Simulation summary

When hexagonal ZrRuSi (zirconium ruthenium silicide) in P-62m, No. 189 is calculated with DFT (r2SCAN), the shear modulus is 108 GPa, the modulus of elasticity is 275 GPa, the Poisson ratio is 0.27, the calculated density is 7.69 g/cm³, the bulk modulus is 203 GPa and the Ranganathan–Ostoja-Starzewski anisotropy index is 0.20.